When WRu<sub>5</sub>Si<sub>4</sub> (P4/mmm) is calculated with optB88-vdW, the atomic volume is 13.2 A^3/atom. We ran WC on MgCN<sub>2</sub> (R-3m) (-1% (0001) biaxial strain) and found that its atomic volume is 10.7 A^3/atom. When BaFeRuO<sub>6</sub> (P312) is calculated with GGA-PBEsol (remark: doubtful), the ΔE<sub>f</sub> is -1.61 eV atom⁻¹. When Cs<sub>2</sub>GeF<sub>2</sub>Cl<sub>4</sub> (I4/mmm) (+1% (001) biaxial strain) is calculated with HSE, the theoretical band gap is 4.63 eV.